{"formula": "WSi2(001)/Pb2OClF(010) interface", "xc": "r2SCAN+rVV10", "shortest film–substrate distance [Å]": 2.25, "interface dipole Δ [eV]": -0.0204}
{"formula": "SnO2(100)/LuNbO4(110) heterostructure", "xc": "r2SCAN+rVV10 with HSE06 band edges", "ΔEv (SnO2 relative to LuNbO4) [eV]": -0.929, "ΔEc (SnO2 relative to LuNbO4) [eV]": -3.28}
{"formula": "Y2Zn5Si", "sg": "Cmcm", "xc": "r2SCAN", "crystal density [g/cm³]": 6.13, "decomposition energy (negative if stable) [meV/atom]": -9, "energy of cohesion [eV atom⁻¹]": 3.05, "DOS at EF [per eV per atom]": 0.37}
{"formula": "Cm InGa3N4(010) [wurtzite (11-20)] on P4/nmm SrTiN2(001)", "xc": "r2SCAN+rVV10 with HSE06 band edges", "ΔEv (InGa3N4 relative to SrTiN2) [eV]": 0.589, "ΔEc (InGa3N4 relative to SrTiN2) [eV]": 0.860}
{"formula": "F-43m InP(100) on P63/mmc YCuO2(11-20)", "xc": "r2SCAN+rVV10 with HSE06 band edges", "ΔEv (InP relative to YCuO2) [eV]": 1.20, "ΔEc (InP relative to YCuO2) [eV]": -1.35}
{"formula": "MoPb on amorphous SiO2", "xc": "r2SCAN", "remark": "a learned potential made the glass", "gate electrode EWF [eV]": 4.04, "work function Φ of the detached electrode [eV]": 4.06, "W_sep (unrelaxed) [J/m^2]": 0.052}
{"formula": "TaNi2(001)/TaC(100) interface", "xc": "r2SCAN+rVV10", "work of interfacial separation [J/m^2]": 4.25, "shortest film–substrate distance [Å]": 1.88, "contact potential difference (CPD) [eV]": 1.60}
{"formula": "CuCdGaS3 (100)", "sg": "Cm", "xc": "r2SCAN", "remark": "may be polar", "surface energy [J/m^2]": 0.6}
{"formula": "Al(100)/PbTe(100) interface", "xc": "r2SCAN+rVV10", "remark": "this method failed a lab check: work of separation", "work of interfacial separation [J/m^2]": 0.679}
{"formula": "Pm-3m NiAl(110) on R-3c TeO3(12-32)", "xc": "r2SCAN+rVV10 with HSE06 band edges", "remark": "this method failed a lab check: a barrier's change between two metals on one substrate", "Ec − EF at the interface [eV]": -0.381, "EF − Ev at the interface [eV]": 3.53}
{"formula": "SrHfO3/BiSc0.25Lu0.75O3 on BiSc0.25Lu0.75O3(001)", "xc": "a dielectric-dependent hybrid with spin–orbit coupling", "remark": "this method failed a lab check: barrier for electrons", "ΔEc (BiSc0.25Lu0.75O3 relative to SrHfO3) [eV]": -1.63}
{"formula": "P63/mmc Tc(0001) on F-43m LiZnP(110)", "xc": "r2SCAN+rVV10 with HSE06 band edges", "remark": "this method failed a lab check: a barrier's change between two metals on one substrate", "Ec − EF at the interface [eV]": 0.557, "EF − Ev at the interface [eV]": 1.29}
{"formula": "R3m NiS(02-21) on F-43m LiAlSi(110)", "xc": "r2SCAN+rVV10", "shortest film–substrate distance [Å]": 2.25, "interface dipole Δ [eV]": 1.54}
{"formula": "TaOs", "sg": "Pmma", "xc": "r2SCAN", "average volume per atom [Å³/atom]": 16}
{"formula": "Pm-3m PrCd(110) on F-43m BP(110)", "xc": "r2SCAN+rVV10", "remark": "this method failed a lab check: work of separation", "work of interfacial separation [J/m^2]": 2.18}
{"formula": "Pnma IrGe(011) on Fm-3m PbSe(110)", "xc": "r2SCAN+rVV10", "remark": "this method failed a lab check: work of separation", "work of interfacial separation [J/m^2]": 1.05}